First-principles data

## UICl3 (No. 12)
r2SCAN+rVV10 results
E_coh: 4.20 eV atom⁻¹
D_calc: 4.77 g/cm³

## Al5AuPtSr (No. 44)
r²SCAN results
zz component of the Pt electric-field-gradient tensor in its principal axis system: -1.85 ×10²¹ V/m²
ηQ(Pt): 0.71

## bixbyite In2O3 (Ia-3), S on O's site, in the growth that favours it most
r2SCAN with HSE06 band edges results
remark: further charges may be stable
formation energy in the +3 charge state with the Fermi level at the valence band maximum: -1.57 eV
formation energy in the +2 charge state with the Fermi level at the valence band maximum: -1.42 eV
formation energy in the +1 charge state with the Fermi level at the valence band maximum: 0.41 eV
formation energy in the 0 charge state with the Fermi level at the valence band maximum: 1.56 eV

## IrNiAsO6 (No. 163)
r2SCAN+U results
zz component of the Ir electric-field-gradient tensor in its principal axis system: 3.86 ×10²¹ V/m²
ηQ(Ir): 0.00

## PdMgBa2 (No. 160)
r2SCAN+rVV10 results
plasma energy ħω_p: 2.18 eV
Fermi velocity vF (rms): 4.23 ×10⁵ m/s
resistivity–mean free path product (ρλ): 46.4 ×10⁻¹⁶ Ω m²
min. plasma freq.: 1.21 eV
largest principal value of ωp: 2.53 eV
product of bulk resistivity and mean free path (ρ0λ) along the optimal axis: 35.9 ×10⁻¹⁶ Ω m²

## Ca2Sr3P3 (No. 193)
r2SCAN+rVV10 results
Sr–P nearest-neighbor distance: 2.98 Å
Ca–P nearest-neighbor distance: 3.15 Å

## Rh4RuCr3 (No. 139)
r2SCAN + SOC results
local orbital moment on Ru for spin quantisation along the c axis: 0.063 μB
local orbital moment on Rh for spin quantisation along the c axis: 0.017 μB
orbital moment μL of Ru for spins parallel to the a axis: 0.060 μB
orbital moment μL of Rh for spins parallel to the a axis: 0.021 μB

## Ni2Pd9Cu (P4/mmm)
r²SCAN results
average atomic basin volume of nickel from Bader analysis: 11.1 Å3
average atomic basin volume of palladium from Bader analysis: 15.1 Å3
average atomic basin volume of copper from Bader analysis: 11.2 Å3

## cubic BAs (F-43m), Be on B's site next to C on As's site
HSE06 results
remark: shallow levels aren't counted
q_max (most positive stable charge): 0 e

## GaCaBaF7 (No. 13), positive charge carriers (holes)
HSE06 + SOC results
remark: The holes are so heavy that they may hop rather than move in bands, which the calculation assumes
S at carrier concentration 1e+18 cm⁻³ and T = 300 K: 743 μV/K
S at carrier concentration 1e+19 cm⁻³ and T = 300 K: 545 μV/K
S at carrier concentration 1e+20 cm⁻³ and T = 300 K: 346 μV/K
S at carrier concentration 1e+21 cm⁻³ and T = 300 K: 141 μV/K

## La10Si3Sb3 (No. 189)
r²SCAN results
number of electrons outside the atoms per formula unit: 0.08

## Pu3UNa4S8 (No. 166)
r²SCAN results
net spin moment: 1.12 μB/atom